NpSr2Rb3O6 in C2/m, no. 12
functional: r²SCAN+U
absolute value of the spin moment μS at the Np site (SOC included): 1.73 μ_B
total spin magnetization with SOC: 1.87 μB per formula unit